Calculated properties

rhombohedral MgPt$_2$Zn$_2$Ga$_2$ intermetallic (space group No. 166), neutral Mg on the Ga site, 28-atom simulation cell
functional: DFT-PBEsol
density of electronic states g(E) within roughly 0.4 eV on either side of the Fermi level: 0.270 states/eV per atom